First-principles data

We ran DFT (PBEsol) on TiTaGe<sub>2</sub>Si<sub>2</sub> (No. 22) and found that its energy of formation is -0.49 eV/atom.

We ran DFT-LDA on Ti2SiGe (Pmma) and found that its energy of formation is -0.44 eV/atom.